Compound	System	Functional	Result
second transition state in the aqueous cleavage of the Si-O bond of Si(OH)3-OHf(OH)3 (a cluster model of a silicate of Hf) by HF2⁻	3 further explicit waters, etchant at 1 mol/L, associative path; at this point: Si-O breaks	ωB97M-V/SMD//B3LYP-D4	Si(central)–O(leaving) Wiberg index 0.23; IAO atomic charge at the Si centre 1.93 e; IAO charge q(O) of the leaving atom -0.84 e
intermediate in the aqueous cleavage of the Si-O bond of Si(OSiH3)(OH)2-OSiH3 (a cluster model of SiO2) by OH⁻ with N(CH3)4⁺	3 further explicit waters, etchant at 1 mol/L, its parts already together, associative path; at this point: adduct	ωB97M-V/SMD//B3LYP-D4	Si(central)–O(leaving) Wiberg index 0.51; IAO atomic charge at the Si centre 1.84 e; IAO charge q(O) of the leaving atom -1.02 e
the third transition state in the aqueous cleavage of the Si-O bond of SiF3-OPO(OH)2 (a cluster model of phosphosilicate glass) by water (helped by H3PO4)	3 further explicit waters, etchant at 1 mol/L, associative path; at this point: Si-O breaks	ωB97M-V/SMD//B3LYP-D4	Si(central)–O(leaving) Wiberg index 0.15; IAO atomic charge at the Si centre 2.08 e; IAO charge q(O) of the leaving atom -1.01 e
the second intermediate in the aqueous cleavage of the Si-O bond of Si(OH)3-OH by NH3	3 further explicit waters, etchant at 1 mol/L, associative path; at this point: adduct	ωB97M-V/SMD//B3LYP-D4	Si(central)–O(leaving) Wiberg index 0.42; IAO atomic charge at the Si centre 1.86 e; IAO charge q(O) of the leaving atom -0.72 e; Wiberg bond order of the new Si–N bond 0.45
third transition state in the aqueous cleavage of the Si-O bond of Si(OSiH3)(OH)2-OSiH3 (a cluster model of SiO2) by water (helped by H3PO4)	3 further explicit waters, etchant at 1 mol/L, associative path; at this point: Si-O breaks and H transfer	ωB97M-V/SMD//B3LYP-D4	Si(central)–O(leaving) Wiberg index 0.40; IAO atomic charge at the Si centre 1.87 e; IAO charge q(O) of the leaving atom -0.91 e
TS1 for Si–O bond cleavage in Si(OH)3-OSi(OH)3 (SiO2 cluster model) by aqueous HF2⁻	1 further explicit water, etchant at 1 mol/L, associative path; at this point: Si-F forms	ωB97M-V/SMD//B3LYP-D4	Si(central)–O(leaving) Wiberg index 0.64; IAO atomic charge at the Si centre 1.92 e; IAO charge q(O) of the leaving atom -1.04 e; Wiberg bond index of the forming Si–F bond 0.22
TS2 structure for aqueous-phase Si–O scission of Si(OH)3-OSi(OH)F2 (a molecular model of SiO2) by the OH⁻ anion	3 further explicit waters, etchant at 1 mol/L, associative path; at this point: Si-O breaks	ωB97M-V/SMD//B3LYP-D4	Si(central)–O(leaving) Wiberg index 0.23; IAO atomic charge at the Si centre 1.90 e; IAO charge q(O) of the leaving atom -1.06 e
intermediate in the aqueous cleavage of the Si-O bond of Si(OSiH3)(OH)2-OSiH3 (a cluster model of SiO2) by water (helped by NH3)	3 further explicit waters, etchant at 1 mol/L, associative path; at this point: adduct	ωB97M-V/SMD//B3LYP-D4	Si(central)–O(leaving) Wiberg index 0.50; IAO atomic charge at the Si centre 1.85 e; IAO charge q(O) of the leaving atom -1.02 e